DFT results

According to r²SCAN+rVV10, Sc2CI2 [R-3m] has an electron density-of-states effective mass of 2.79 m_0, an electron effective mass in the lightest direction of 0.53 m_0, an electron effective mass in the heaviest direction of 14.14 m_0, a CB to CB+1 separation ΔE at the CBM k-point of 2.37 eV, a m*_DOS,h of 1.45 m_0 and a hole effective mass in the lightest direction of 0.47 m_0.
According to r²SCAN+D4, stibnite (antimony trisulfide) has an electron density-of-states effective mass of 1.61 m_0, a minimum interband spacing to the next-higher band over near-edge electron states of 0.00 eV, an electron effective mass in the lightest direction of 0.18 m_0, an electron effective mass in the heaviest direction of 7.36 m_0, a CB to CB+1 separation ΔE at the CBM k-point of 0.00 eV and a m*_DOS,h of 1.24 m_0.
According to r2SCAN meta-GGA, chalcopyrite-type copper iron selenide has an electron density-of-states effective mass of 2.15 m_0, an electron effective mass in the lightest direction of 1.73 m_0, an electron effective mass in the heaviest direction of 1.97 m_0, a CB to CB+1 separation ΔE at the CBM k-point of 0.17 eV, a m*_DOS,h of 1.37 m_0 and a hole effective mass in the lightest direction of 0.67 m_0.
At the r²SCAN+D4 level, BiRhS [P2₁3] shows an electron density-of-states effective mass of 3.14 m_0, a minimum interband spacing to the next-higher band over near-edge electron states of 0.00 eV, an electron effective mass in the lightest direction of 0.94 m_0, an electron effective mass in the heaviest direction of 0.94 m_0, a CB to CB+1 separation ΔE at the CBM k-point of 0.03 eV and a m*_DOS,h of 2.20 m_0.
According to r2SCAN meta-GGA, BaSr₂SiO [Imma] has an electron density-of-states effective mass of 1.22 m_0, an electron effective mass in the lightest direction of 0.48 m_0, an electron effective mass in the heaviest direction of 0.65 m_0, a CB to CB+1 separation ΔE at the CBM k-point of 0.00 eV, a m*_DOS,h of 0.55 m_0 and a hole effective mass in the lightest direction of 0.18 m_0.
At the r2SCAN meta-GGA level, Zn₄BeO₅ [I4̄] shows an electron density-of-states effective mass of 0.27 m_0, an electron effective mass in the lightest direction of 0.28 m_0, an electron effective mass in the heaviest direction of 0.28 m_0, a CB to CB+1 separation ΔE at the CBM k-point of 5.00 eV, a m*_DOS,h of 4.34 m_0 and a hole effective mass in the lightest direction of 1.94 m_0.
At the r²SCAN+rVV10 level, NiHfS2Br2 [R-3m] shows an electron density-of-states effective mass of 2.50 m_0, an electron effective mass in the lightest direction of 0.47 m_0, an electron effective mass in the heaviest direction of 21.01 m_0, a CB to CB+1 separation ΔE at the CBM k-point of 0.67 eV, a m*_DOS,h of 1.97 m_0 and a hole effective mass in the lightest direction of 1.15 m_0.
According to r2SCAN meta-GGA, ZnIn₂Se₂S₂ [C2] has an electron density-of-states effective mass of 0.18 m_0, an electron effective mass in the lightest direction of 0.16 m_0, an electron effective mass in the heaviest direction of 0.22 m_0, a CB to CB+1 separation ΔE at the CBM k-point of 1.47 eV, a hole density-of-states effective mass (r2SCAN) of 0.91 m_0 and a hole effective mass in the lightest direction of 0.21 m_0.
According to r2SCAN meta-GGA, KAuO2 [Cmcm] has an electron density-of-states effective mass of 2.50 m_0, an electron effective mass in the lightest direction of 0.60 m_0, an electron effective mass in the heaviest direction of 4.26 m_0, a CB to CB+1 separation ΔE at the CBM k-point of 0.08 eV, a m*_DOS,h of 5.07 m_0 and a hole effective mass in the lightest direction of 1.07 m_0.
At the r2SCAN meta-GGA level, RaZn2P2 [P-3m1] shows an electron density-of-states effective mass of 1.57 m_0, an electron effective mass in the lightest direction of 0.33 m_0, an electron effective mass in the heaviest direction of 0.86 m_0, a CB to CB+1 separation ΔE at the CBM k-point of 1.17 eV, a m*_DOS,h of 0.93 m_0 and a hole effective mass in the lightest direction of 0.36 m_0.
According to r2SCAN meta-GGA, InAlO₃ [P6₃/mmc] has an electron density-of-states effective mass of 0.30 m_0, an electron effective mass in the lightest direction of 0.30 m_0, an electron effective mass in the heaviest direction of 0.31 m_0, a CB to CB+1 separation ΔE at the CBM k-point of 1.76 eV, a m*_DOS,h of 6.23 m_0 and a hole effective mass in the lightest direction of 1.20 m_0.
According to r²SCAN+D4, HgAsO₃ [P3̄1m] has an electron density-of-states effective mass of 0.23 m_0, a minimum interband spacing to the next-higher band over near-edge electron states of 3.63 eV, an electron effective mass in the lightest direction of 0.15 m_0, an electron effective mass in the heaviest direction of 0.30 m_0, a CB to CB+1 separation ΔE at the CBM k-point of 3.75 eV and a m*_DOS,h of 1.63 m_0.
According to r2SCAN meta-GGA, TlInS₂ (thallium indium disulfide) [I4̄2d] has an electron density-of-states effective mass of 4.63 m_0, an electron effective mass in the lightest direction of 0.93 m_0, an electron effective mass in the heaviest direction of 0.98 m_0, a CB to CB+1 separation ΔE at the CBM k-point of 0.57 eV, a m*_DOS,h of 1.35 m_0 and a hole effective mass in the lightest direction of 0.85 m_0.
At the r2SCAN meta-GGA level, orthorhombic ZnGeN2 [Pna21] shows an electron density-of-states effective mass of 0.20 m_0, an electron effective mass in the lightest direction of 0.19 m_0, an electron effective mass in the heaviest direction of 0.22 m_0, a CB to CB+1 separation ΔE at the CBM k-point of 2.53 eV, a m*_DOS,h of 1.70 m_0 and a hole effective mass in the lightest direction of 0.77 m_0.
According to r²SCAN+rVV10, NaTlBi₂S₄ [C2/m] has an electron density-of-states effective mass of 0.28 m_0, an electron effective mass in the lightest direction of 0.17 m_0, an electron effective mass in the heaviest direction of 0.67 m_0, a CB to CB+1 separation ΔE at the CBM k-point of 1.32 eV, a m*_DOS,h of 0.57 m_0 and a hole effective mass in the lightest direction of 0.34 m_0.
According to r²SCAN+rVV10, Rb₂AgAuBr₆ [C2/m] has an electron density-of-states effective mass of 1.32 m_0, an electron effective mass in the lightest direction of 0.19 m_0, a CB to CB+1 separation ΔE at the CBM k-point of 3.62 eV, a m*_DOS,h of 1.45 m_0, a hole effective mass in the lightest direction of 0.41 m_0 and a hole effective mass in the heaviest direction of 0.63 m_0.
According to r2SCAN meta-GGA, Be2Ga2O5 [C2221] has an electron density-of-states effective mass of 0.38 m_0, an electron effective mass in the lightest direction of 0.36 m_0, an electron effective mass in the heaviest direction of 0.41 m_0, a CB to CB+1 separation ΔE at the CBM k-point of 3.04 eV, a m*_DOS,h of 8.04 m_0 and a hole effective mass in the lightest direction of 1.86 m_0.
At the r²SCAN+D4 level, Cd3Se2Br2 [P-4m2] shows an electron density-of-states effective mass of 0.20 m_0, a minimum interband spacing to the next-higher band over near-edge electron states of 1.88 eV, an electron effective mass in the lightest direction of 0.19 m_0, an electron effective mass in the heaviest direction of 0.24 m_0, a CB to CB+1 separation ΔE at the CBM k-point of 2.00 eV and a m*_DOS,h of 2.51 m_0.
According to r2SCAN meta-GGA, CsKP₃ [Fmmm] has an electron density-of-states effective mass of 1.827 m_0, an electron effective mass in the lightest direction of 0.61 m_0, an electron effective mass in the heaviest direction of 0.91 m_0, a CB to CB+1 separation ΔE at the CBM k-point of 0.42 eV, a m*_DOS,h of 0.793 m_0 and a hole effective mass in the lightest direction of 0.537 m_0.
At the r²SCAN+rVV10 level, Sr2PbSe3 [P4/mmm] shows an electron density-of-states effective mass of 0.51 m_0, an electron effective mass in the lightest direction of 0.14 m_0, an electron effective mass in the heaviest direction of 3.48 m_0, a CB to CB+1 separation ΔE at the CBM k-point of 0.00 eV, a m*_DOS,h of 0.19 m_0 and a hole effective mass in the lightest direction of 0.19 m_0.
At the r2SCAN meta-GGA level, LaAgO₂ [I4₁/amd] shows an electron density-of-states effective mass of 0.36 m_0, an electron effective mass in the lightest direction of 0.36 m_0, an electron effective mass in the heaviest direction of 0.38 m_0, a CB to CB+1 separation ΔE at the CBM k-point of 3.18 eV, a m*_DOS,h of 6.61 m_0 and a hole effective mass in the lightest direction of 1.65 m_0.
At the r²SCAN+rVV10 level, NaMnAs [P4/nmm] shows an electron density-of-states effective mass of 2.70 m_0, an electron effective mass in the lightest direction of 1.28 m_0, an electron effective mass in the heaviest direction of 1.60 m_0, a CB to CB+1 separation ΔE at the CBM k-point of 0.00 eV, a m*_DOS,h of 2.52 m_0 and a hole effective mass in the lightest direction of 0.45 m_0.
At the r²SCAN+rVV10 level, rock-salt barium selenide shows an electron density-of-states effective mass of 1.03 m_0, an electron effective mass in the lightest direction of 0.42 m_0, an electron effective mass in the heaviest direction of 0.42 m_0, a CB to CB+1 separation ΔE at the CBM k-point of 3.77 eV, a m*_DOS,h of 2.26 m_0 and a hole effective mass in the lightest direction of 0.78 m_0.
According to r²SCAN+rVV10, Rb₂SnI₂Br₄ [I4/m] has an electron density-of-states effective mass of 0.42 m_0, an electron effective mass in the lightest direction of 0.32 m_0, an electron effective mass in the heaviest direction of 0.52 m_0, a CB to CB+1 separation ΔE at the CBM k-point of 3.79 eV, a m*_DOS,h of 4.45 m_0 and a hole effective mass in the lightest direction of 0.80 m_0.